Calculated properties

NaAuC2 (P4/mmm), (110)-oriented surface, d_slab = 7.9 Å / DFT-LDA / electron affinity χ 4.41 eV
Hf2Pt2S3Se5, As_S (site 1 of 3) in a sheet, substituted fraction x = 1/9 / r2SCAN+D3(BJ)-ATM / electron affinity χ 5.16 eV
LaPSe (Pnma), (110)-oriented surface, d_slab = 10.3 Å / r2SCAN+rVV10 / electron affinity χ 3.22 eV
CsLaTe2 (R3m), (11-20)-oriented surface, d_slab = 9.3 Å / HISS / electron affinity χ 2.25 eV
ordered PbS0.75Se0.25 (P2_1/m), (001)-oriented surface, d_slab = 11.9 Å / DFT (r2SCAN) / electron affinity χ 3.05 eV
NiCl2 (P63mc), sheet, 2 layers / MS2 / electron affinity χ 4.78 eV
MgCd2Se3 (C2/m), (110)-oriented surface, d_slab = 11.2 Å / DFT (r2SCAN) / electron affinity χ 3.96 eV
Cd2HgTe3, (010)-oriented film, slab thickness ca. 14 Å, Miller indices {110} in the underlying cubic lattice, Se substitution at the outermost Te positions / DFT-LDA / electron affinity χ 4.84 eV
LaH2Cl (R-3m), 2D sheet, 1 layer thick / HISS / electron affinity χ 3.41 eV
CsCaSbCl6 (P312), (11-20) surface, 14.0 Å film / HSE12 / electron affinity χ 2.87 eV
CaAuBiSe3 (P21/m), (010) surface, 6.0 Å film / DFT (PBEsol) / electron affinity χ 3.22 eV
C3NH5Br (P-1), 2D sheet, 1 layer thick / HSE06+D3 / electron affinity χ 2.63 eV
ScAlO3 (P2_1/m), (010)-oriented surface, d_slab = 8.1 Å / HSE12s / electron affinity χ 1.49 eV
MgCd3Zn2S6, (10-10)-oriented film, film thickness ca. 12 Å, Miller–Bravais indices {11-20} in the hexagonal parent, Se substitution at the outermost S positions / hybrid DFT (HSE06) / electron affinity χ 3.58 eV
padmaite (PdBiSe), (001)-oriented surface, d_slab = 6.4 Å / MGGAC / electron affinity χ 4.46 eV
SnGeSSe (P2_1/m), 2D sheet, 1 layer thick / HSE06@PBE / electron affinity χ 3.61 eV